Computed values

r2SCAN run on orthorhombic V₃B₄ (#71) finished: inverse absorption coefficient α⁻¹ at 30.4 nm from time-dependent density functional theory = 23.6 nm, inverse absorption coefficient α⁻¹ at 58.4 nm from time-dependent density functional theory = 6.6 nm, TDDFT reflectance at 30.4 nm = 0.31 %, TDDFT reflectance at 58.4 nm = 35.8 %